Task: estimate the r2SCAN with HSE06 band edges result for the point defect Li(Mg) in Na4MgTeO6 in C2 (remark: further charges may be stable).
Answer: 300 K emission peak width (FWHM) for capture of a CBM electron by the 0 charge state 0.73 eV

Task: estimate the r2SCAN meta-GGA result for an isolated Ga impurity in manganese tetraboride (MnB4) in Pnnm (remark: it replaces B).
Answer: enthalpy of solution at saturation 3.01 eV and solute relaxation volume 9.8 Å³ per solute atom

Q: What does r2SCAN meta-GGA give for ZrTaN in P4/nmm?
A: The density of states at the Fermi level with spin-orbit coupling is 0.45 per eV per atom and the E_coh with spin-orbit coupling is 7.24 eV/atom.

Q: What does r2SCAN+rVV10 give for a (110)-oriented antifluorite potassium telluride surface (terminated by K2Te over K2Te)?
A: The surface relaxation Δz of the outer Te atoms (relative to the slab center, outward positive) is -0.11 Å and the surface relaxation Δz of the outer K atoms (relative to the slab center, outward positive) is -0.04 Å.

Q: What does r2SCAN+rVV10 give for a (101)-oriented Cu2MgGeTe4 surface in I-42m (terminated by half a layer of Mg over Te, from the bulk band edges)?
A: The E_vac − E_VBM is 5.1 eV.

Task: estimate the r2SCAN+U result for a neutral O vacancy in MgTi2O4 in I41/a (O-rich).
Answer: Δμ_tot 0.0 μ_B

Q: What does HSE06 hybrid DFT give for interstitial H next to interstitial H in anatase TiO2 in I41/amd (remark: shallow levels aren't counted)?
A: The stable charge state for all Fermi levels in the gap is 2 e.

Q: What does r2SCAN meta-GGA give for the (001) surface of Re3S4Br in P21/c (ending in S over ReS2)?
A: The surface LUMO depth below the bulk conduction band minimum is 0.47 eV and the directionally averaged tensile surface stress is 0.1 N/m.